First-principles data

With r²SCAN, we obtain for an O atom (bonded to 2 In and 1 Ga; 2.85 Å from the defect) at an O vacancy holding two H (charge +2; as one H on metal and a hydroxyl; the missing O was bonded to 1 In, 1 Ga and 1 Zn; nearest metals Ga at 1.8 Å, In at 2.4 Å, Zn at 2.5 Å, Zn at 3.0 Å and Ga at 3.6 Å) in amorphous InGaZnO₄ (a-InGaZnO₄) (remark: not checked against measurements; a learned potential made the glass; without the cell's charged background, about 0.2 eV higher per unit of positive charge; with the core hole its sign may differ) an initial-state O 1s core-level binding energy shift relative to the O average in the defect-free film of 0.42 eV and an initial-state contribution to the O 1s binding energy shift, referenced to the same atom with no defect present of 0.00 eV. Calculations on interstitial H (Hᵢ) in scandium trialuminide (Pm3̄m) (another low-energy site, H with 3 Al and 1 Sc neighbors, 1.72 Å from the nearest ideal Al lattice position) with r²SCAN (remark: not checked against measurements) yield a ZPE-uncorrected site energy measured from the r2SCAN-preferred hydrogen site (coordination of 2 Al and 2 Sc) of 0.00 eV. Calculations on P in place of one N atom 0.8 Å below the N-terminated ε-TaN(10-11) surface with rev-vdW-DF2 yield a h_P above the clean-surface top atomic plane of -0.17 angstrom, an off-site displacement of P of 0.67 angstrom, a distance between P and the closest Ta atom of 2.41 angstrom, a distance between P and the closest N atom of 2.77 angstrom, a partial charge on P from Bader analysis of -1.13 e and a largest shift in a host atom's position of 0.24 angstrom. Calculations on the conversion of RuO(Me-amd) adsorbed on Ru(101̄5) into surface-bound Ru(Me-amd) and one oxygen adatom (Me-amd: N,N'-dimethylacetamidinate) with optB88-vdW//rev-vdW-DF2 (remark: this method puts whole depositions too far uphill) yield a ΔE_rxn (species adsorbed separately) of -0.25 eV. With DD-r²SCAN, we obtain for Be on Si's site in diamond cubic Si (Fd-3m) (net spin 1 μB at charge -1 and 0 μB at charge -2) a mass-weighted structural difference ΔQ = (Σ m_i ΔR_i²)^½ between charge states -1 and -2 of 1.00 amu^½ Å and a max. atomic displacement, -1/-2 of 0.10 angstrom. With GGA-PBEsol, we obtain for the band of the bend of OH bonded to Si (mixed with the Si-O stretch of OH bonded to Si; motion of the slab's own bonds; 4 modes per cell) at the reacting site before the step O-H* + SiMe2(NMe2)2 → O-SiMe(NMe2)2* + CH4 on Q³ α-cristobalite SiO₂(101) surface (4.9 SiOH nm⁻²) (computational cell 1.6 nm² in area) (remark: such values missed their lab check in r2SCAN+rVV10) an intensity-weighted mean harmonic frequency of 969 cm⁻¹. With r²SCAN, we obtain for tetragonal SnO₂ (P42/mnm) doped with 5.7×10²⁰ cm⁻³ Mo (2.08% of the Sn sites) (neutral dopants on a regular lattice, r2SCAN cell of the dopant-free crystal, SOC off) (remark: not checked against measurements; dopant states pin the Fermi level, so the carrier count is an estimate) an energy shift of the top of the valence band on doping, with the cores of the host atoms lined up of -0.003 eV, a VBM spectral weight of 100 %, a fraction of the valence band edge state on molybdenum of 0.0 %, a VBM spin splitting (minority − majority) of 0.002 eV, a shift of the conduction band minimum on doping, referenced to the host atomic cores of 0.070 eV and a spectral weight retained by the conduction band edge of 98 %. Calculations on an O atom (in a molecule with no bond to the surface; bonded to H and C; accepting an H bond from O, donating an H bond to O) of intact adsorbed hexafluoroacetylacetone (enol) on (0001)-oriented α-Al₂O₃ with its surface hydroxylated to 15.3 bridging OH per nm² (adsorbed at an areal density of 0.73/nm²) with HSE06 ΔSCF on r²SCAN+rVV10 geometries (remark: not checked against measurements; at best metastable, as a reacted form is lower; less sure, as electrons probably drifted into a level that the hole pulls down) yield a core-level O 1s binding-energy shift (relative to O bonded to H and C in gaseous Hhfac) of -1.11 eV. Calculations on the gas-phase dissociation ZrCp2Me → ZrCpMe + Cp with B2GP-PLYP-D3(BJ)//ωB97X-D3(BJ) (remark: not checked against measurements) yield a D_0 of 4.88 eV. With r²SCAN, we obtain for a P antisite on the In site (PIn) in ZB indium monophosphide (tetrahedral T_d center with net charge +2) (remark: further local modes may be missing) an interatomic distance d_P–P from the defect P, averaged over 4 adjacent P atoms (single-k-point calculation, 64-site supercell) of 2.266 angstrom and a net spin magnetic moment of 0 Bohr magnetons. Calculations on an O atom (bonded to 4 Zn; 3.57 Å from the defect) at interstitial H (charge -1; as a hydroxyl; nearest metals Zn at 2.4 Å, In at 2.6 Å, In at 2.8 Å, In at 2.9 Å and In at 3.1 Å) in amorphous multicomponent oxide with In, Ga and Zn cations in a mole ratio of 5:1:6 with HSE06 on r²SCAN geometries (remark: such values missed their lab check; a learned potential made the glass; metals trap two of the electrons, and in HSE06 such forms are almost never as stable as charge +1; includes a lasting rearrangement of the glass) yield a ¹⁷O quadrupolar coupling constant C_Q of 1.58 MHz. Calculations on the gas-phase reaction Mo(CO)5 + Si(OH)(NH2)3 → MoH(OSi(NH2)3)(CO)5 (second reactant: a molecular model of a silanol on nitride; surface modeled: silicon nitride) with PBE0-D3(BJ)//ωB97X-D3(BJ) (remark: not checked against measurements; the pair has a much lower bound form, so the molecule may stay on the site instead; the product's new H bridges the metal and a ligand's carbon) yield an enthalpy change of the reaction at 298 K of 36.3 kJ mol⁻¹. Calculations on the reaction MoCl5 → MoCl4* + Cl* at a full inhibitor layer of acetic acid (bound by AcOH + OH* → C2H3O2* + H2O; 5.7 per nm²) on (0001) surface of wurtzite CoO bearing 5.7 bridging OH groups per square nanometre, representing cobalt native oxide (1.40 nm² of surface per supercell) with r²SCAN+rVV10 (remark: not checked against measurements; a surface atom is drawn up, over an unknown barrier) yield an E(adsorbed products) − E(separated reactants) of -1.08 eV. With transition-state theory with Eckart tunneling on ωB97M-V//ωB97X-D3(BJ), we obtain for the gas-phase reaction WF6 + C6H5OH → W(OC6H5)F5 + HF (second reactant: a molecular model of a phenolic hydroxyl; surface modeled: an oxidised carbon mask, or a resist) (remark: not checked against measurements) a log10 of the high-pressure-limit rate constant (cm³ molecule⁻¹ s⁻¹) at 100 °C of -24.9, a log10 of the high-pressure-limit rate constant (cm³ molecule⁻¹ s⁻¹) at 200 °C of -22.9, a log10 of the high-pressure-limit rate constant (cm³ molecule⁻¹ s⁻¹) at 300 °C of -21.5 and a log10 of the high-pressure-limit rate constant (cm³ molecule⁻¹ s⁻¹) at 400 °C of -20.6. With transition-state theory on r²SCAN+rVV10, we obtain for the reaction H* + H* → H2(g) (recombinative desorption; both atoms leave one Ge atom) with both atoms from the first of two neighbouring top atoms that aren't dimerised (GeH-H and GeH-H) on H-covered Si(001)-2×1, with its top layer of Ge (slab model with a 2.36 nm² lateral cell) (remark: this method missed its lab check on barriers) a log10(k/s⁻¹) at 400 °C of 1.7, a log10(k/s⁻¹) at 600 °C of 4.5, a log10(k/s⁻¹) at 800 °C of 6.2 and a log10(k/s⁻¹) at 1000 °C of 7.4. With rev-vdW-DF2, we obtain for the elementary step *AlBr → *Al + *Br on Mo(111) (remark: this method puts whole depositions too far uphill) a ΔE_rxn (species adsorbed separately) of -0.50 eV. With harmonic transition-state theory on optB88-vdW//rev-vdW-DF2, we obtain for the reaction cyclo[C(CH2CH3)(SiCl2)CHCHCHCH]* → (EtCp)* + SiCl2* on Si-terminated CoSi2(111) (remark: the same calculation in rev-vdW-DF2 missed its lab check on barriers) a log10 of the rate constant of the forward reaction in s⁻¹ at 200 °C of 7.0, a log10 of the rate constant of the forward reaction in s⁻¹ at 300 °C of 8.3, a log10 of the rate constant of the forward reaction in s⁻¹ at 400 °C of 9.2 and a 300 °C reverse rate constant per site at unit coverages, log10(k/s⁻¹) of 4.2. Calculations on an O atom (bonded to 2 In and 2 Zn; 3.90 Å from the defect) at an O vacancy (charge 0; the missing O was bonded to 1 In and 3 Zn; nearest metals In at 1.7 Å, Zn at 2.0 Å, Zn at 2.3 Å, Zn at 2.5 Å and Zn at 3.4 Å) in amorphous multicomponent oxide with In, Ga and Zn cations in a mole ratio of 3:1:2 with LAK on r²SCAN geometries (remark: such values missed their lab check; a learned potential made the glass; it may ionize in a larger cell) yield a ¹⁷O quadrupolar coupling constant C_Q of 2.90 MHz. Calculations on polar orthorhombic (Pca2_1) HfO₂, Y on 3.12% of cation sites, Sc on 3.12% of cation sites, compensating O vacancies on 1.56% of O sites (zero stress, single Hf₃₀YScO₆₃ SQS, homogeneous polarization switching via Pbcm, O ions crossing the cation planes) with r²SCAN+rVV10 (remark: not checked against measurements) yield a ferroelectric switching energy barrier of 166.3 meV per formula unit, an E_reversed − E_initial (dopants fixed in place) of 2.9 meV per formula unit and a ferroelectric polarization P_s along c, half of the total reversal 2P_s of 67.4 μC cm⁻². Calculations on an Al atom (bonded to 5 O at 1.72 to 2.21 Å; 1.9 Å into the amorphous Al2SiO5 from the interface at the Ga face (0001) of GaN) in a stack of Al₂SiO₅/GaN(0001) interface with HSE (remark: one small model of the interface) yield a ground-state Al partial charge from intrinsic atomic orbitals of 1.32 e. Calculations on germanium (Fd3̄m) (constant hydrostatic P = 8 GPa, tension ∥ [100], other σ_ij relaxed, σ and ε referenced to the state under P alone) with r²SCAN (remark: past the first instability in r2SCAN) yield a volume strain ε_V in tension at ε = 22.5% of 9.8 %, a volume strain ε_V in tension at ε = 23.5% of 9.8 %, a volume strain ε_V in tension at ε = 25% of 9.9 % and a volume strain ε_V in tension at ε = 27.5% of 9.1 %. With r²SCAN, we obtain for oxygen-vacancy–sulfur complex near the interface of an amorphous Al₂O₃ film on amorphous In₃GaZn₂O₈ (0.4 Å deep in a-In₃GaZn₂O₈, measured from interface 1) (remark: one site in one model; a lower structure may be missing; not checked against measurements) a binding energy of S relative to a free S atom (positive if bound), Fermi level at the CBM of amorphous In₃GaZn₂O₈ of 2.56 eV. With RPBE-D3//r²SCAN+rVV10, we obtain for GaMe3 adsorbed on amorphous HfO2 with 6.7 F per nm² (molecular adsorption, coverage 0.84 nm⁻²) (remark: not checked against measurements; one small patch, and a learned potential made the glass; the surface is metastable, as it has a lower form) an electronic adsorption energy ΔE_ads, exothermic negative of -0.90 eV. Calculations on the reaction Si-H + HF → Si-F + H2 of one molecule with one Si-H bond in a-SiC:H (42 at.% H, Si₄₀C₄₄H₆₀) (cleavage of one 1.5 Å bond chosen for a low-lying product, between an attacked Si bonded to 1 H and 3 C and a leaving H bonded to 1 Si) with r²SCAN on r²SCAN+rVV10 geometries (remark: barely checked against measurements; the glass is a bond-switching model; probably about 0.2 eV too low, to judge by coupled cluster on molecules) yield a reaction barrier measured from the free molecule and the empty glass of 1.18 eV and an activation energy relative to the molecule's lowest-energy state next to the bond of 1.49 eV.